At the r2SCAN+SOC level, holes in Ag4P2S7 (space group C2/c) shows a thermopower at room temperature for a doping level of 1e+18 cm⁻³ of 609 uV/K, a thermopower at room temperature for a doping level of 1e+19 cm⁻³ of 411 uV/K, a thermopower at room temperature for a doping level of 1e+20 cm⁻³ of 218 uV/K and a thermopower at room temperature for a doping level of 1e+21 cm⁻³ of 54 uV/K. According to r²SCAN, TiZnGaAl (space group Pmmm) has a median phonon energy weighted by contribution to the resistivity at 77 K of 20 meV.